Simulation summary

orthorhombic VW3 intermetallic in Immm, (010) slab
functional: DFT (r2SCAN)
work function: 4.80 eV

tetragonal Zn2SiTe4 in I-4, temperature: 300
functional: r2SCAN+rVV10
lattice thermal conductivity in its best direction at 300 K by the Boltzmann equation in r2SCAN: 6.09 W/(m K)
mean lattice thermal conductivity with one isotope of each element at 300 K by the Boltzmann equation in r2SCAN: 5.62 W/(m K)
share of the heat-carrying phonons' scattering that is by four-phonon collisions at 300 K by the Boltzmann equation in r2SCAN: 8.0 %
free path beyond which half of the heat is carried at 300 K by the Boltzmann equation in r2SCAN: 71.1 nm
lattice thermal conductivity along a at 300 K by the Boltzmann equation in r2SCAN: 6.09 W/(m K)
lattice thermal conductivity along b at 300 K by the Boltzmann equation in r2SCAN: 6.09 W/(m K)

orthorhombic Ca2ZnAsN in Imma
functional: hybrid DFT (HSE06)
magnetic moment: 0.00 μB/atom

monoclinic SnGe4O9 in C2
functional: DFT (r2SCAN)
electronic permittivity by r2SCAN: 3.73

tetragonal MgAl2Te4 (magnesium aluminum telluride) in I-4, (110) slab
functional: DFT (r2SCAN)
surface energy: 0.46 J/m2

tetragonal BeCdPb2As4 (beryllium cadmium lead arsenide) in I-42m
functional: r2SCAN+rVV10
bulk modulus: 57 GPa

monoclinic FeTiO3 (iron titanium oxide) in Cc
functional: HSE06, on the structure from r2SCAN+U, of the electrons alone, at long wavelengths
birefringence: 0.197
refractive index: 2.359
measured: FeTiO3 (ilmenite, R-3): refractive index 2.7 (at 589 nm, in the basal plane)

orthorhombic Sr3P4 (strontium phosphide) in Fdd2
functional: r2SCAN's bands fitted to HSE06's (with spin-orbit coupling)
band gap of the bands used, in HSE06 with spin-orbit coupling: 1.49 eV

tetragonal Mg2HgZnSe4 (magnesium mercury zinc selenide) in I-42m
functional: DFT (r2SCAN)
density: 5.02 g/cm³
energy above competing phases: 14 meV/atom
cohesive energy: 2.93 eV/atom

orthorhombic MgZnTeSe (010) surface in Pca21
functional: DFT (r2SCAN)
surface energy: 0.29 J/m2

Nd2NCl in P63/mmc
functional: DFT (r2SCAN)
formation energy: -1.80 eV/atom

chalcopyrite LiGaSe2
functional: perturbation theory (r2SCAN)
electronic permittivity, as AMSET was given it: 5.3

orthorhombic Ba5Bi2O2 (barium bismuth oxide) in Ima2
functional: MPB, on r2SCAN with the gap of HSE06
shortest wavelength at which a waveguide's dispersion is anomalous: 1244 nm

cubic ordered Ga0.75Al0.25Bi in P-43m
functional: DFT (r2SCAN)
free path beyond which half of the heat is carried at 300 K by the Boltzmann equation in r2SCAN: 696.0 nm
share of the heat-carrying phonons' scattering that is by four-phonon collisions at 300 K by the Boltzmann equation in r2SCAN: 36.6 %

Pd6AlSe2 in I-4m2
functional: DFT (r2SCAN)
magnetic moment: 0.00 μB/atom

tetragonal Ag2ZnSiTe4 in I-4
functional: hybrid DFT (HSE06)
lattice thermal conductivity in its best direction at 300 K by the Boltzmann equation in HSE06: 1.41 W/(m K)

rhombohedral TlBiSe2 (thallium bismuth selenide) in R-3m
functional: r2SCAN+rVV10
density: 8.05 g/cm³
energy above competing phases: -48 meV/atom
cohesive energy: 3.08 eV/atom

Zn2SiO4-III
functional: hybrid DFT (HSE06)
calculated least direct gap: 4.69 eV
measured: Zn2SiO4 (willemite, R-3): band gap 5.4 eV

monoclinic HfF4 (hafnium fluoride) in C2/c, (10-1) slab
functional: DFT (r2SCAN)
surface energy: 0.58 J/m2

TiO2-II in Pbcn
functional: DFT (r2SCAN)
density: 4.33 g/cm³
energy above competing phases: 8 meV/atom
cohesive energy: 6.77 eV/atom
measured: density 4.37 g/cm³ (srilankite); TiO2 (phase not stated): cohesive energy 1913 kJ/mol (standard enthalpy of atomisation at 298 K)

Sc2GeTe4 in R-3m
functional: DFT (r2SCAN)
density: 5.31 g/cm³
energy above competing phases: 79 meV/atom
cohesive energy: 3.97 eV/atom

tetragonal ZrTi2Bi intermetallic in P42/mmc
functional: DFT (r2SCAN)
formation energy: -0.17 eV/atom

tetragonal ordered ZnSe0.5S0.5 (110) surface in P-4m2
functional: DFT (r2SCAN)
surface energy: 0.66 J/m2

tetragonal YCu4Zn8 intermetallic in I4/mmm
functional: first-order quasi-harmonic phonons in HSE06 (with r2SCAN's k-mesh correction)
share of the positive part of the expansion at 300 K that modes with a negative Grüneisen parameter cancel, by HSE06: 0.00 %